AgSrCO3F [P-6m2]; LDA (remark: doubtful); hole eff. mass (directional harmonic avg.): 1.689 m_e
wurtzite AlP [P63mc], at 2 GPa; PBEsol; mean atomic volume: 20 A^3/atom
FrYS2 [P6_3/mmc]; r2SCAN; CBM effective mass: 0.49 m_e
PbSi3CGe3 [Amm2], +2.25% biaxial strain in the (010) plane; PBEsol; mean atomic volume: 19 A^3/atom
Hf2ZrGa3Al6 [Fmmm], -0.8% biaxial strain in the (001) plane; r²SCAN+SOC; density of states within about 0.4 eV of the Fermi energy: 0.289 states/eV per atom; ΔE vs. the undeformed cell: 2.092 meV/atom; mean biaxial stress (tension positive): -2.502 GPa
Hg2CdZnTe4 [I-4]; LDA; modulus of rigidity (Hill average): 17.11 GPa; modulus of elasticity (Hill average): 45.91 GPa; C11: 62.15 GPa; C12: 41.17 GPa; C13: 41.25 GPa; C33: 62.25 GPa
TiRuCu4 [F-43m]; PET-MAD-S 1.6 (machine-learned potential); incompressibility: 171 GPa
CsRbNaAlH6 [F-43m], +0.5% biaxial strain in the (001) plane; PBEsol; theoretical direct gap Eg,dir: 2.548 eV